Computed values

[anisotropic Eliashberg theory in PBEsol] Ca2AlGe2 [P4/mbm]: superconducting transition temperature from anisotropic Eliashberg theory = 7.0 K
[anisotropic Eliashberg theory in PBEsol] titanium monosilicide (TiSi) [Cmcm]: superconducting transition temperature from anisotropic Eliashberg theory = 0.0 K
[anisotropic Eliashberg theory in PBEsol] Hg4 Rh1 [Im-3m]: superconducting transition temperature from anisotropic Eliashberg theory = 1.6 K
[anisotropic Eliashberg theory in PBEsol] Ga1 Pd1 Si1 [F-43m]: superconducting transition temperature from anisotropic Eliashberg theory = 2.5 K
[anisotropic Eliashberg theory in PBEsol] Ag1 Pt1 [P-6m2]: superconducting transition temperature from anisotropic Eliashberg theory = 0.0 K
[anisotropic Eliashberg theory in PBEsol] Ti2TaGe [P4/mmm]: superconducting transition temperature from anisotropic Eliashberg theory = 1.2 K
[anisotropic Eliashberg theory in PBEsol] Al1 Li1 Mg1 Pt1 [F-43m]: superconducting transition temperature from anisotropic Eliashberg theory = 0.0 K
[anisotropic Eliashberg theory in PBEsol] Ag1 Hg3 Pd2 Ra3 [P-62m]: superconducting transition temperature from anisotropic Eliashberg theory = 0.3 K
[anisotropic Eliashberg theory in PBEsol] Cu1 Si1 Sr1 [P-6m2]: superconducting transition temperature from anisotropic Eliashberg theory = 0.3 K
[anisotropic Eliashberg theory in PBEsol] strontium digallide (SrGa2) [P6/mmm]: superconducting transition temperature from anisotropic Eliashberg theory = 0.3 K
[anisotropic Eliashberg theory in PBEsol] B2 ScMg [Pm-3m]: superconducting transition temperature from anisotropic Eliashberg theory = 0.1 K
[anisotropic Eliashberg theory in PBEsol] Li5 Sr1 [P6/mmm]: superconducting transition temperature from anisotropic Eliashberg theory = 0.0 K